According to r2SCAN meta-GGA, MgPdCuGe (space group #216) has an interband contribution to ε_2 at 0.5 eV of 43, an interband contribution to ε_2 at 0.75 eV of 22, an interband contribution to ε_2 at 1 eV of 10, an interband contribution to ε_2 at 1.25 eV of 5.5, an interband contribution to ε_2 at 1.5 eV of 3.3 and an interband contribution to ε_2 at 2 eV of 12. At the r2SCAN meta-GGA level, Ti₂MnPtSb₂ (space group #160) shows a Ti 3d partial density of states at the Fermi level per eV per Ti atom of 0.44, a Mn 3d partial density of states at the Fermi level per eV per Mn atom of 0.67, a Pt 5d partial density of states at the Fermi level per eV per Pt atom of 0.066, a Sb 5s partial density of states at the Fermi level per eV per Sb atom of 0.004 and a Sb 5p partial density of states at the Fermi level per eV per Sb atom of 0.042.